Computed values

When the (001) surface of cubic strontium nitride fluoride (space group Fd-3m) (10.6-Å-thick slab) is calculated with vdW-DF2, the electron affinity is 2.5 eV. When the (100) surface of monoclinic Y4LaAs5 (space group C2/m) (11.9-Å-thick slab) is calculated with BLYP, the electron affinity is 3.3 eV. We ran DFT (PBEsol) on the (010) surface of Ga4AlP3Sb2 (space group Cm) (4.0 Å film) and found that its electron affinity is 3.8 eV. When an atomically thin sheet of monoclinic Zr2Hf2S7Se (space group Cm) (2 layers thick) is calculated with DFT-LDA, the electron affinity is 5.6 eV. When an atomically thin sheet of monoclinic MoWS2Se2 (space group P2/m) (2 layers thick) is calculated with rVV10, the electron affinity is 3.8 eV. When the (11-20) surface of trigonal Li2TeF6 (space group P-31m) (10.1-Å-thick slab) is calculated with DFT (PBEsol), the electron affinity is 3.1 eV. We ran DFT (PBEsol) on the (100) surface of tetragonal CdLiCsTe2 (space group I-4m2) (4.6-Å-thick slab) and found that its electron affinity is 2.6 eV. We ran DFT (PBEsol) on the (010) surface of Cs2Li3At5 (space group C2/m) (9.6 Å film) and found that its electron affinity is 2.4 eV. We ran PBEsol+D3(BJ) on the (100) surface of tetragonal AgK4Cl5 (space group I4) (14.3-Å-thick slab) and found that its electron affinity is 2.2 eV. We ran r2SCAN meta-GGA on a Sn-on-Al substitution (Sn(Al)) in a sheet of aluminium trichloride (site fraction 1/8) and found that its electron affinity is 5.4 eV. When a sheet of PbGe2Br6 (space group C2/m) (1 layer) is calculated with HISS, the electron affinity is 4.0 eV. We ran r2SCAN meta-GGA on the (100) surface of tetragonal ZnHg2Cd2Te5 (space group I-4m2) (6.8-Å-thick slab) and found that its electron affinity is 3.9 eV. When the (11-20) surface of hexagonal PdSrTe (space group P-6m2) (9.2-Å-thick slab) is calculated with DFT (PBEsol), the electron affinity is 3.2 eV. When the (010) surface of Cu2GeS3 (space group Imm2) (5.5 Å film) is calculated with DFT (PBEsol), the electron affinity is 4.9 eV. When the (11-20) surface of trigonal Be2LiNaP2 (space group P-3m1) (3.6-Å-thick slab) is calculated with MS1, the electron affinity is 2.0 eV. We ran HISS+SOC on the (001) surface of BiGaO3 (space group P21/c) (15.1 Å film) and found that its electron affinity is 2.5 eV.